Computed values

Q: What does r2SCAN+rVV10 give for Rb2Si2S5 in C2/c?
A: The highest phonon frequency is 644 cm-1, the mean phonon frequency is 238 cm-1, the Debye temperature of the mean phonon frequency is 457 K, the widest phonon gap is 99 cm-1, the zero point energy is 44.4 meV/atom and the isochoric specific heat at 298 K is 0.500 J/(g K).

Task: estimate the r²SCAN result for RuO(SO4) in C2/c.
Answer: highest phonon frequency 1196 cm-1, highest longitudinal phonon frequency at gamma 1193 cm-1, mean phonon frequency 501 cm-1, Debye temperature of the mean phonon frequency 962 K, widest phonon gap 160 cm-1 and zero point energy 93.2 meV/atom

Task: estimate the r2SCAN+rVV10 result for Sb4Te3 in R-3m (remark: may be too low, without LO-TO splitting).
Answer: highest phonon frequency 177 cm-1

Q: What does r²SCAN give for BaMnS3 in P63/mmc (remark: has imaginary modes; may be too low, without LO-TO splitting)?
A: The highest phonon frequency is 362 cm-1.

Q: What does r²SCAN give for Cs3Mo2O7Br in P63/mmc?
A: The highest phonon frequency is 962 cm-1, the mean phonon frequency is 283 cm-1, the Debye temperature of the mean phonon frequency is 543 K, the widest phonon gap is 383 cm-1, the zero point energy is 52.7 meV/atom and the isochoric specific heat at 298 K is 0.338 J/(g K).

Q: What does r2SCAN+U give for HfTaVO6 in P42nm?
A: The highest phonon frequency is 838 cm-1, the mean phonon frequency is 362 cm-1, the Debye temperature of the mean phonon frequency is 695 K, the widest phonon gap is 28 cm-1, the zero point energy is 67.4 meV/atom and the isochoric specific heat at 298 K is 0.337 J/(g K).

Q: What does r²SCAN give for KBi2CuS4 in Cmc21?
A: The highest phonon frequency is 298 cm-1, the highest longitudinal phonon frequency at gamma is 279 cm-1, the mean phonon frequency is 141 cm-1, the Debye temperature of the mean phonon frequency is 270 K, the widest phonon gap is 0 cm-1 and the zero point energy is 26.2 meV/atom.

Task: estimate the r²SCAN result for ZrTi2N4 in Cmcm (remark: has imaginary modes; may be too low, without LO-TO splitting).
Answer: highest phonon frequency 745 cm-1

Q: What does r²SCAN give for BiMnS2Cl in Pnma?
A: The highest phonon frequency is 318 cm-1, the highest longitudinal phonon frequency at gamma is 318 cm-1, the mean phonon frequency is 162 cm-1, the Debye temperature of the mean phonon frequency is 310 K, the widest phonon gap is 0 cm-1 and the zero point energy is 30.1 meV/atom.

Q: What does r2SCAN+U give for BaFe2(P2O7)2 in C2/c?
A: The highest phonon frequency is 1242 cm-1, the mean phonon frequency is 494 cm-1, the Debye temperature of the mean phonon frequency is 948 K, the widest phonon gap is 162 cm-1, the zero point energy is 91.9 meV/atom and the isochoric specific heat at 298 K is 0.571 J/(g K).

Q: What does r2SCAN+rVV10 give for Tl2PbHfS4 in C2/c?
A: The highest phonon frequency is 326 cm-1, the mean phonon frequency is 138 cm-1, the Debye temperature of the mean phonon frequency is 265 K, the widest phonon gap is 25 cm-1, the zero point energy is 25.7 meV/atom and the isochoric specific heat at 298 K is 0.206 J/(g K).

Q: What does r2SCAN+rVV10 give for cubic Ca3PCl3?
A: The highest phonon frequency is 351 cm-1, the highest longitudinal phonon frequency at gamma is 351 cm-1, the mean phonon frequency is 174 cm-1, the Debye temperature of the mean phonon frequency is 333 K, the widest phonon gap is 0 cm-1 and the zero point energy is 32.3 meV/atom.

Q: What does r²SCAN give for BaSn in Cmcm (remark: may be too low, without LO-TO splitting)?
A: The highest phonon frequency is 139 cm-1.

Q: What does r²SCAN give for BaZnOSe in Cmcm?
A: The highest phonon frequency is 625 cm-1, the highest longitudinal phonon frequency at gamma is 625 cm-1, the mean phonon frequency is 177 cm-1, the Debye temperature of the mean phonon frequency is 340 K, the widest phonon gap is 154 cm-1 and the zero point energy is 33.0 meV/atom.

Q: What does r²SCAN give for Cu2Al2SeS3 in C2?
A: The highest phonon frequency is 483 cm-1, the highest longitudinal phonon frequency at gamma is 483 cm-1, the mean phonon frequency is 235 cm-1, the Debye temperature of the mean phonon frequency is 451 K, the widest phonon gap is 60 cm-1 and the zero point energy is 43.7 meV/atom.

Q: What does r²SCAN give for BaSrAg2S2F2 in P4mm?
A: The highest phonon frequency is 366 cm-1, the highest longitudinal phonon frequency at gamma is 366 cm-1, the mean phonon frequency is 155 cm-1, the Debye temperature of the mean phonon frequency is 298 K, the widest phonon gap is 0 cm-1 and the zero point energy is 28.8 meV/atom.